Computed values

* tungsten substituted for aluminum at the (112)[11̄0] symmetrical tilt grain boundary in theta-CuAl₂, most stable site, one solute atom per 0.83 nm²: r²SCAN distance from the W solute to the nearest Al atom 2.67 Å, distance from the W solute to the nearest Cu atom 2.76 Å, V_Voronoi of the W solute 15.4 Å^3